Compound & System & Functional & Remark & Activation energy [eV] & Activation energy of the reverse reaction starting from the adsorbed products [eV] & Overall energy barrier including desorption (largest rise from any state to a later one) [eV] \\
\hline
amorphous SiO2 with 4.1 OH per nm² & reaction O-H* + O-HfCl3* → (O)2HfCl2* + HCl (later ligand exchange; following O-H* + HfCl4 → O-HfCl3* + HCl; the grafted Hf is bonded to one O and one OH of the surface), 1.45 nm² cell & rev-vdW-DF2//r2SCAN+rVV10 & r2SCAN+rVV10 missed its lab check on barriers; a higher saddle may lie on the way; one patch of a glass that a learned potential made & 0.47 & 0.08 & 0.68 \\